First-principles data

With HSE06 ΔSCF on r²SCAN+rVV10 geometries, we obtain for a Sr atom (in C10H15Sr; bonded to 5 C, and to 4 O of the surface) of reacted Sr(C5Me5)2 (split into C10H15Sr (on O) and C10H16 (with H from the slab, with no bond to the surface)) on α-cristobalite SiO2(101) with 4.9 single silanols per nm² (coverage 0.61 per nm²) (remark: not checked against measurements; other products may be lower) a core-level Sr 3d5/2 binding-energy shift (relative to Sr bonded to 10 C in gaseous Sr(C5Me5)2) of -0.22 eV.